| formula | space group | case | method | remark | result |
|---|---|---|---|---|---|
| a regular In-O bond near the interface of amorphous Al2O3 on amorphous In3GaZn2O8 | - | 3.3 Å into the amorphous In3GaZn2O8 from interface 2, total charge 0, reaction: In-O + H2O → In-OH + H-O | r2SCAN+rVV10 | one path at one site in one model; an end point may not be fully relaxed; not checked against measurements | relative energy of the initial state (zero: separated neutral site and H$_2$O gas molecule) -0.04 eV; energy at the top of the minimum-energy path relative to the unreacted neutral site and isolated H$_2$O 0.32 eV; E$_{FS}$ − E(site⁰) − E(H$_2$O, gas) -0.38 eV |
| gaseous IrMeF | - | name: fluoro(methyl)iridium | binary-encounter-Bethe (BEB) theory on Hartree-Fock orbitals with an ωB97M-V threshold | not checked against measurements; Hartree-Fock's electronic state may differ from DFT's; a ground state's spin is unsure | peak electron-impact total ionization cross section (TICS) 9.51 Å²; incident electron energy at maximum ionization cross section 84 eV |
| MoZn$_6$ | Fm$\bar{3}$m | - | rev-vdW-DF2 | - | shortest molybdenum-zinc distance 2.712 Å; closest Zn–Zn separation 2.712 Å |
| an isolated pair of neutral S and Br atoms | - | lowest electronic state found, positive if the Br end is positive | scalar-relativistic r2SCAN | - | μ(R = 1.8 Å) 1.05 D; μ(R = 2 Å) 0.75 D |